Computed values

monoclinic ordered CdSe0.625Te0.375 [Pm], neutral missing Cd atom (site 4 of 8), 32-atom cell, chemical potentials of the pure elements by optB88-vdW (remark: doubtful: it includes the strain energy of another functional's geometry) => formation energy 2.49 eV
trigonal HgZn5Se2Te4 [P3], neutral antisite Hg on the Zn sublattice (next to 2 Se and 2 Te), 36 atoms per supercell by r²SCAN => mean outward shift of the defect site's first shell of neighbours 0.162 Å, largest shift of a host atom 0.175 Å
triclinic cesium silver fluoride (CsAg3F6) [P1], neutral Ag interstitial, 30-atom cell, chemical potentials of the pure elements by SevenNet-0 (machine-learned potential) => formation energy -0.20 eV
MnPd2In [Fm-3m], (110) surface, 6.7 Å film by AM05 (remark: doubtful: it includes the strain energy of another functional's geometry) => surface energy 1.43 J/m2
triclinic francium tin telluride (FrSnTe3) [P-1] by HSE => calculated band gap 1.52 eV
monoclinic Au3Sn2Bi intermetallic [P21/m] by HSE => density of states within about 0.4 eV of the Fermi level 0.378 states/eV per atom
K2MgSnTe4 [I-42m] by GGA-PBEsol => elastic constant C13 9.06 GPa, elastic constant C33 51.17 GPa, elastic constant C44 10.06 GPa, Poisson's ratio (Hill average) 0.252, longitudinal speed of sound in a polycrystal 2.740 km/s, transverse speed of sound in a polycrystal 1.577 km/s
Ti3NSe [Cmcm], (110) surface, 9.2 Å film by GGA-PBEsol => calculated band gap 0.00 eV
orthorhombic cobalt zinc cadmium silicide (Co6ZnCd2Si3) [Cmmm] by r²SCAN+rVV10 => formation energy -0.15 eV/atom
tetragonal beryllium copper silver chloride (BeCuAgCl4) [I-4] by GFN1-xTB (tight binding) (remark: doubtful) => hole mass (harmonic mean over directions) 6.737 m_e
Cs2NiH4 [I4/mmm], (100) surface, 15.2 Å film by GGA-PBEsol => calculated band gap 1.13 eV
Ta4Au intermetallic, thin film exposing the (001) face, slab thickness ca. 11 Å, Miller indices {110} in the underlying cubic lattice, Mo substitution at the outermost Ta positions by BLYP => calculated band gap 0.00 eV
rhombohedral perovskite LaNiO3, Ca replacing La, 1 of 8 replaced by r²SCAN => density of states within about 0.4 eV of the Fermi level 0.106 states/eV per atom, spin polarisation near the Fermi level 84.42 %, net spin moment of the cell 7 μB, largest spin moment on one atom 0.939 μB
tetragonal Co4Ni intermetallic [I4/m], (110) surface plane, 11.6 Å thin film by vdW-DF-C09 => density of states within about 0.2 eV of the Fermi level 1.093 states/eV per atom, spin polarisation near the Fermi level -71.11 %, largest spin moment on one atom 1.936 μB
monoclinic TaNb6C3N4 [Cm], F replacing N (site 4 of 4), 1 of 12 replaced by HSE => density of states within about 0.4 eV of the Fermi level 0.348 states/eV per atom
orthorhombic Ti2NbSn intermetallic [Ama2], (110) surface plane, 10.7 Å thin film by r²SCAN+D3(BJ) => density of states within about 0.2 eV of the Fermi level 1.212 states/eV per atom
potassium copper cobalt hydride (K2CuCoH6), thin film exposing the (11-20) face, thickness: approx. 11 Å, indexing: ordered cell, substitution: F for outermost H by GGA-PBEsol => electron affinity 3.47 eV
MgHf2Zr [P4mm], Ca substituting for Mg, 1 in 9 by TM (remark: doubtful: it includes the strain energy of another functional's geometry) => substitution energy 0.98 eV
rhombohedral BaPt3 intermetallic [R-3m] by r²SCAN+SOC (remark: doubtful: it includes the strain energy of another functional's geometry) => formation energy -0.68 eV/atom
tetragonal Pt2AgZn2 intermetallic [P4/mbm], (100) surface plane, 7.3 Å thin film by HSE (remark: doubtful: it includes the strain energy of another functional's geometry) => surface energy 1.51 J/m2
orthorhombic CsRbMgMnF6 [Pmmm] by r²SCAN => bulk modulus 74 GPa
In2AlGaS3Se, sheet by r²SCAN (remark: doubtful) => ionization potential 6.46 eV
Zr2Ag3 [P4/nmm] by mBEEF => calculated band gap 0.00 eV
TiTaWRu [P4mm], neutral Ta vacancy, 32-atom cell, from the pure elements by r²SCAN+SOC (remark: doubtful: it includes the strain energy of another functional's geometry) => formation energy 4.56 eV
monoclinic Mg3Hg2SeTe4 [Cm] by PET-OMAD-S (machine-learned potential) => volume 32.4 Å³/atom
rhombohedral titanium tin sulfide (TiSn3S8) [R-3m], P replacing S (next to 2 Sn and 1 Ti), 1 of 16 replaced by r²SCAN => calculated widest gap near the Fermi level 0.600 eV, calculated gap between filled and empty levels 0.600 eV
cubic ordered PuSb0.25P0.75 [Pm-3m] by GGA-PBEsol => volume 23.7 Å³/atom
orthorhombic yttrium copper oxide (Y3CuO) [Cmcm], (100) surface plane, 5.3 Å thin film by BEEF-vdW (remark: doubtful: it includes the strain energy of another functional's geometry) => surface energy 1.21 J/m2
La8Zn [I4/mmm], (110) surface, 7.5 Å film by HSE => density of states within about 0.2 eV of the Fermi level 1.004 states/eV per atom
Zr6B2CS3 [C2/m] by r²SCAN => shortest distance between two atoms 2.361 Å
tetragonal scandium hafnium tantalum oxide (ScHfTaO6) [P42nm] by HSE => formation energy -3.42 eV/atom
triclinic ordered PtSe1.6Te0.4 [P-1], S replacing Se (site 1 of 4), 1 of 16 replaced by r²SCAN => density of states within about 0.4 eV of the Fermi level 0.249 states/eV per atom